First-principles data

compound; symmetry; theory; result
Cu3Cr(PO4)4; Pm; r2SCAN+U; "n(Cu 3d) per atom summed over filled states 9.1; mean energy of the filled copper 3d states measured from the valence band edge -3.67 eV; n(Cr 3d) per atom summed over filled states 3.9; mean energy of the filled chromium 3d states measured from the valence band edge -3.33 eV; n(P 3p) per atom summed over filled states 1.0; mean energy of the filled phosphorus 3p states measured from the valence band edge -5.48 eV"
Mo2GeC; P63/mmc; r²SCAN; "n(Mo 4d) per atom summed over filled states 5.2; mean energy of the filled molybdenum 4d states measured from the Fermi level -3.71 eV; n(Ge 4s) per atom summed over filled states 1.4; mean energy of the filled germanium 4s states measured from the Fermi level -9.30 eV; n(Ge 4p) per atom summed over filled states 2.7; mean energy of the filled germanium 4p states measured from the Fermi level -3.89 eV"
ordered GeSe₀.₈S₀.₂; C2/m; r²SCAN; "n(Ge 4s) per atom summed over filled states 1.9; mean energy of the filled germanium 4s states measured from the Fermi level -7.77 eV; n(Ge 4p) per atom summed over filled states 1.9; n(Se 4p) per atom summed over filled states 4.3; mean energy of the filled selenium 4p states measured from the Fermi level -4.00 eV; n(S 3p) per atom summed over filled states 4.5"
Ti₃GaC; P2/m; r²SCAN; "n(C 2p) per atom summed over filled states 3.4; mean energy of the filled carbon 2p states measured from the Fermi level -3.82 eV"
Bi₆FeNb₃O₁₈; P1; r2SCAN+U; "n(Bi 6s) per atom summed over filled states 1.8; mean energy of the filled bismuth 6s states measured from the valence band edge -8.02 eV; n(Bi 6p) per atom summed over filled states 1.3; mean energy of the filled bismuth 6p states measured from the valence band edge -3.49 eV; n(Fe 3d) per atom summed over filled states 5.6; mean energy of the filled iron 3d states measured from the valence band edge -5.51 eV"
ordered LaPd₂In₀.₅Al₀.₅; P3̄m1; r²SCAN; "n(La 5d) per atom summed over filled states 2.0; mean energy of the filled lanthanum 5d states measured from the Fermi level -2.48 eV; n(La 4f) per atom summed over filled states 0.2; mean energy of the filled lanthanum 4f states measured from the Fermi level -2.37 eV; n(Pd 4d) per atom summed over filled states 9.3; mean energy of the filled palladium 4d states measured from the Fermi level -3.31 eV"
Rb₃TaTe₄; I4̄3m; r2SCAN+rVV10; "n(Rb 4p) per atom summed over filled states 6.0; mean energy of the filled rubidium 4p states measured from the valence band edge -10.98 eV; n(Ta 5d) per atom summed over filled states 3.7; mean energy of the filled tantalum 5d states measured from the valence band edge -1.80 eV; n(Te 5s) per atom summed over filled states 1.8; mean energy of the filled tellurium 5s states measured from the valence band edge -9.81 eV"
BaAu₂Ge; I4̄m2; r²SCAN; "n(Ba 5p) per atom summed over filled states 6.0; mean energy of the filled barium 5p states measured from the Fermi level -13.64 eV; n(Au 5d) per atom summed over filled states 9.7; mean energy of the filled gold 5d states measured from the Fermi level -4.38 eV; n(Ge 4s) per atom summed over filled states 1.6; mean energy of the filled germanium 4s states measured from the Fermi level -8.48 eV"
huntite-type cerium scandium borate; -; r2SCAN+U; "n(B 2p) per atom summed over filled states 1.0; mean energy of the filled boron 2p states measured from the valence band edge -6.35 eV; n(O 2p) per atom summed over filled states 4.9; mean energy of the filled oxygen 2p states measured from the valence band edge -4.65 eV"
Sr₅Ge₂Te₂; Cmce; r2SCAN+rVV10; "n(Te 5p) per atom summed over filled states 5.4; mean energy of the filled tellurium 5p states measured from the valence band edge -2.99 eV"
dysprosium orthoniobate; I4₁/a; r²SCAN; "n(Dy 5d) per atom summed over filled states 1.1; mean energy of the filled dysprosium 5d states measured from the valence band edge -2.90 eV; n(Nb 4d) per atom summed over filled states 2.6; mean energy of the filled niobium 4d states measured from the valence band edge -3.36 eV; n(O 2p) per atom summed over filled states 4.8; mean energy of the filled oxygen 2p states measured from the valence band edge -2.10 eV"
La₂CuMnSe₅; Cmc2₁; r²SCAN; "n(La 5d) per atom summed over filled states 1.8; n(La 4f) per atom summed over filled states 0.2; mean energy of the filled lanthanum 4f states measured from the Fermi level -1.81 eV; n(Cu 3d) per atom summed over filled states 9.6; mean energy of the filled copper 3d states measured from the Fermi level -2.27 eV; n(Mn 3d) per atom summed over filled states 5.3"
La₂Rh₄PtSb₃; P4̄m2; r²SCAN; "n(La 5d) per atom summed over filled states 2.1; mean energy of the filled lanthanum 5d states measured from the Fermi level -2.68 eV; n(La 4f) per atom summed over filled states 0.2; mean energy of the filled lanthanum 4f states measured from the Fermi level -1.76 eV; n(Rh 4d) per atom summed over filled states 8.5; mean energy of the filled rhodium 4d states measured from the Fermi level -2.53 eV"
ordered Sr₀.₂Ca₀.₈Pd; P4/mmm; r²SCAN; "n(Pd 4d) per atom summed over filled states 9.7; mean energy of the filled palladium 4d states measured from the Fermi level -2.58 eV"
Cs6VCl8; Fm-3m; r2SCAN+U+rVV10; "n(Cs 5p) per atom summed over filled states 6.0; mean energy of the filled cesium 5p states measured from the valence band edge -8.45 eV; n(V 3d) per atom summed over filled states 3.6; mean energy of the filled vanadium 3d states measured from the valence band edge -0.70 eV; n(Cl 3p) per atom summed over filled states 5.8; mean energy of the filled chlorine 3p states measured from the valence band edge -3.04 eV"
YbZn₂(PO₄)₂; P1̄; r²SCAN; "n(Yb 5d) per atom summed over filled states 0.8; mean energy of the filled ytterbium 5d states measured from the Fermi level -8.07 eV; n(Yb 4f) per atom summed over filled states 13.8; mean energy of the filled ytterbium 4f states measured from the Fermi level -0.34 eV; n(Zn 3d) per atom summed over filled states 9.9; mean energy of the filled zinc 3d states measured from the Fermi level -9.05 eV"